Simulation summary

Q: What does rev-vdW-DF2 give for WMoTe4 (P-6m2) (remark: without LO-TO splitting)?
A: The highest-frequency Γ mode without LO–TO splitting is 283 cm^-1.

Task: estimate the PBE0@PBE result for ferroelectric orthorhombic hafnium(IV) oxide.
Answer: calculated smallest direct gap 7.313 eV
Experiment gives HfO2 (phase not stated) a smallest direct gap of 5.9 eV.

Task: estimate the PBEsol result for CsSi (cesium monosilicide) (I41/acd) (+0.75% equibiaxial strain in (100)).
Answer: c-axis lattice parameter 18.35 angstrom, crystal density 3.715 g/cm^3, mean NN distance 3.060 angstrom, shortest Si nearest-neighbour distance 2.426 angstrom, distance from silicon to the furthest atom in its first coordination sphere 2.435 angstrom and out-of-plane strain ε_⊥ for the (100) orientation -0.630 %

Task: estimate the HSE06@PBE result for ordered AlP0.5As0.5 (P-4m2) (lattice parameters set to Ga2PAs values).
Answer: calculated electronic band gap 1.9 eV